Computed values

Q: What does DFT (PBE) give for Sr2Al3InS8 (Pm)?
A: The calculated bandgap is 3.0 eV.

Q: What does HSEsol give for the (001) surface plane of OsSbSe (P2_1/c, No. 14) (11.8 Å film)?
A: The calculated bandgap is 0.0 eV.

Q: What does DFT (PBE) give for the (110) surface plane of B2 CuZn (10.5 Å film)?
A: The calculated bandgap is 0.0 eV.
Experiment gives bulk CuZn (Pm-3m) a band gap of 0 eV (metallic, no gap).

Task: estimate the HSE06@PBE result for Li2TaNbO6 (R3, No. 146).
Answer: calculated bandgap 5.4 eV

Task: estimate the r2SCAN+rVV10 result for GeBiInTe4 (R3m, No. 160) (remark: doubtful: so small a gap may close between the k-points).
Answer: calculated bandgap 0.1 eV

Q: What does HSEsol give for ScInN2 (R-3m, No. 166)?
A: The calculated bandgap is 3.0 eV.

Q: What does r2SCAN+D3(BJ)-ATM give for the (100) surface plane of Ga3PAs2 (Imm2, No. 44) (6.0 Å film)?
A: The calculated bandgap is 0.6 eV.

Task: estimate the HSE06@PBE result for KLiBi2O6 (R32, No. 155).
Answer: calculated bandgap 0.9 eV

Q: What does DFT (PBEsol) give for a (100) film of HfTiO4 (about 8 Å thick, with S for the outermost O)?
A: The calculated bandgap is 2.9 eV.

Task: estimate the HSE06@PBE result for the (100) surface of BaCdSbF (P4/nmm) (7.0 Å film).
Answer: calculated bandgap 0.9 eV

Task: estimate the PW91 result for the (11-20) surface plane of ScInAlN3 (P3m1, No. 156) (4.7 Å film).
Answer: calculated bandgap 0.0 eV

Task: estimate the LDA+U result for TaNbO5 (Pmc2_1, No. 26).
Answer: calculated bandgap 1.8 eV